Simulation summary

According to r²SCAN, Ru4Ga3Sn (No. 123) has a real relative permittivity (n² − k²) at 633 nm of 6.5 and an ε″(633 nm) of 7.5.
According to r²SCAN, SrPtSn2Ge (No. 107) has a real relative permittivity (n² − k²) at 633 nm of 4.0 and an ε″(633 nm) of 23.
At the r²SCAN level, La2MgGa6 (No. 164) shows a real relative permittivity (n² − k²) at 633 nm of -3.9 and an ε″(633 nm) of 31.
According to r²SCAN, C14 PrMn2 (No. 194) has a real relative permittivity (n² − k²) at 633 nm of -7.4 and an ε″(633 nm) of 19.
At the r²SCAN level, Cu2RhSe2S (C2/m) shows a real relative permittivity (n² − k²) at 633 nm of 3.2 and an ε″(633 nm) of 13.
According to r²SCAN, ZrCu6Si2 (No. 123) has a real relative permittivity (n² − k²) at 633 nm of -3.4 and an ε″(633 nm) of 11.
According to r²SCAN, LaCu4Au (F-43m) has a real relative permittivity (n² − k²) at 633 nm of 17 and an ε″(633 nm) of 18.
At the r²SCAN level, Ce2PaO6 (Immm) shows a real relative permittivity (n² − k²) at 633 nm of 5.4 and an ε″(633 nm) of 0.16.